Simulation summary

| Compound | Symmetry | System | Method | Result |
|---|---|---|---|---|
| InSeF | C2/m | sheet, number of layers: 2 | HSE06+D3 | average nearest-neighbor distance 2.277 Å; vertical distance between the top and bottom atoms 9.359 Å; average layer spacing d_avg 5.881 Å |
| Al2BP3 | - | (100) film, ca. 7 Å thick, in the ordered crystal's own setting, outermost P sites occupied by N | PBEsol | average nearest-neighbor distance 1.837 Å; vertical distance between the top and bottom atoms 5.457 Å; shortest interatomic distance between a substituted site and the remainder of the film 1.476 Å |
| Cu2HfS3 | P21/m | (010) surface, 5.5 Å film | r²SCAN | average nearest-neighbor distance 2.266 Å; film thickness (nucleus to nucleus) 4.311 Å; shortest interatomic distance 2.196 Å |
| HfO2(010) slab | Pbcn | film thickness 11.4 Å | HSE06 | average nearest-neighbor distance 2.005 Å; film thickness (nucleus to nucleus) 10.19 Å; shortest interatomic distance 1.954 Å |
| In7Au2Sr3(100) slab | C2/m | film thickness 5.0 Å | r²SCAN | average nearest-neighbor distance 2.971 Å; film thickness (nucleus to nucleus) 3.406 Å; shortest interatomic distance 2.733 Å |
| CrCuSr2O3S(100) slab | P4/nmm | film thickness 3.9 Å | HSE06 | average nearest-neighbor distance 2.090 Å; film thickness (nucleus to nucleus) 4.069 Å; shortest interatomic distance 1.840 Å |
| VPd2NiGe2 | P21/m | (001) surface, 7.2 Å film | PBEsol | average nearest-neighbor distance 2.430 Å; film thickness (nucleus to nucleus) 6.614 Å; shortest interatomic distance 2.345 Å |
| VHfSe3Te | Cm | sheet, number of layers: 2 | rVV10 | average nearest-neighbor distance 2.624 Å; vertical distance between the top and bottom atoms 9.999 Å; average layer spacing d_avg 6.463 Å |
| PdSr2(101) slab | I4/mcm | film thickness 5.1 Å | r²SCAN | average nearest-neighbor distance 2.916 Å; film thickness (nucleus to nucleus) 3.496 Å; shortest interatomic distance 2.821 Å |
| Y2AuCuSi2 | P-6m2 | (11-20) surface, 8.3 Å film | r²SCAN | average nearest-neighbor distance 2.554 Å; film thickness (nucleus to nucleus) 6.693 Å; shortest interatomic distance 2.352 Å |
| Cu2CaGe(10-10) slab | P6_3/mmc | film thickness 10.7 Å | r²SCAN | average nearest-neighbor distance 2.572 Å; film thickness (nucleus to nucleus) 9.136 Å; shortest interatomic distance 2.453 Å |
| NiPtCoFe3(110) slab | P4mm | film thickness 3.7 Å | PBEsol | average nearest-neighbor distance 2.400 Å; film thickness (nucleus to nucleus) 1.922 Å; shortest interatomic distance 2.351 Å |